Computed values

[PBEsol] InLaTeSe (R3m), cell parameters taken from SmInTeSe: average nearest-neighbor distance = 3.049 Å, average La-site bond length (6 nearest neighbors) = 3.047 Å
[SCAN] PdNi2B (Cmcm) (remark: doubtful: it includes the strain energy of another functional's geometry): heat of formation = -0.22 eV atom⁻¹
[MACE-MPA-0 (machine-learned potential)] K3Na2AuO2Te (P-4m2), +2% biaxial strain in the (001) plane, other dimensions held: elastic strain energy = 3.490 meV/atom, average of the two in-plane principal stresses (tension taken as positive) = 0.946 GPa
[PET-MAD-S 1.6 (machine-learned potential)] Sn2Pd4Mg3 (P-3m1): elastic stiffness constant C44 = 29.65 GPa, Poisson's ratio (Voigt–Reuss–Hill average) = 0.355, longitudinal wave speed c_L in a polycrystal = 4.133 km/s, transverse acoustic velocity v_T in polycrystalline form = 1.960 km/s, Debye temperature Θ_D from the average sound velocity = 255.3 K